DFT results

Calculations on Al substituting for Mg in Mg4SnSiO8 [F-43m] (1 in 8) with r2SCAN yield a ΔE_sub of 1.44 eV.
With r2SCAN, we obtain for Ga substituting for Al in MoRu2Al [Fm-3m] (1 in 8) a ΔE_sub of 0.75 eV.
Calculations on the As_{Te} defect in MgTe2Zn [No. 115] (1 in 16) with PBE+D3 (remark: doubtful: it includes the strain energy of another functional's geometry) yield a ΔE_sub of 1.53 eV.
Calculations on the Li_{Mg} defect in GeMg4Si [No. 123] (1 in 16) with PBE yield a ΔE_sub of 0.06 eV.
Calculations on the Ge_{Al} defect in AlAs4Ga3 [No. 25] (1 in 4) with LDA (remark: doubtful: it includes the strain energy of another functional's geometry) yield a ΔE_sub of 1.76 eV.
Calculations on As substituting for Si (6-fold site) in NbReSi [P31m] (1 in 9) with PBE yield a ΔE_sub of 1.19 eV.
With MACE-MPA-0 (machine-learned potential), we obtain for In substituting for Al in GaAl [R-3m] (1 in 16) a ΔE_sub of 0.36 eV.
With MACE-MPA-0 (machine-learned potential), we obtain for S substituting for N (site 4 of 4) in ScInGa2N4 [Pm] (1 in 16) a ΔE_sub of 0.18 eV.
With WC, we obtain for Ga substituting for Al in BaAlGe [P-6m2] (under +2.25% of biaxial strain in the (0001) plane (on the ordered crystal's own axes), 1 in 8) (remark: doubtful: it includes the strain energy of another functional's geometry) a ΔE_sub of -0.18 eV.
Calculations on a vanadium dopant on a Ti site in O4TiZr [No. 12] (1 in 6) with r2SCAN yield a ΔE_sub of 2.25 eV.
Calculations on In substituting for Al in GaAlO3 [P-1] (1 in 6) with PBE+D3(BJ) (remark: doubtful: it includes the strain energy of another functional's geometry) yield a ΔE_sub of 3.83 eV.
With r2SCAN, we obtain for Y substituting for K in KCuH3 [I4/mcm] (1 in 8) a ΔE_sub of -2.27 eV.
Calculations on the Bi_{Te} defect in Hg5S4Te [No. 119] (1 in 5) with SevenNet-l3i5 (machine-learned potential) yield a ΔE_sub of 0.73 eV.
With MACE-MPA-0 (machine-learned potential), we obtain for the Al_{Hg} defect in HgMgS2 [No. 115] (1 in 8) a ΔE_sub of -1.91 eV.
With LDA, we obtain for the Cl_{S} defect in N2SZr2 [No. 194] (1 in 6) (remark: doubtful: it includes the strain energy of another functional's geometry) a ΔE_sub of 0.25 eV.
Calculations on P substituting for C in Zr2CS MAX phase [P63/mmc] (1 in 8) with PBEsol yield a ΔE_sub of 0.23 eV.